Simulation summary

DFT-r2SCAN predicts that Nb8O9N7 in P1, no. 1 has a ΔHf of -2.1 eV per atom.

r2SCAN+rVV10 gives Rb15LiAg8Tb8Cl48 in R3m, no. 160 (nonmagnetic calculation) a ΔHf of -2.1 eV per atom.

DFT-r2SCAN gives Pd5Cd in C2/m a ΔHf of -0.2 eV per atom.

r2SCAN+U+rVV10 gives MnGe2O6 in P4_2/mnm, no. 136 a ΔHf of -1.9 eV per atom.